{"formula": "F₆NiPb", "sg": "R3̄, rhombohedral", "case": "for T = 300 K", "xc": "r²SCAN+U", "median free path (heat carriers) [nm]": 26, "median speed (heat carriers) [km/s]": 2.6, "median lifetime (heat carriers) [ps]": 10}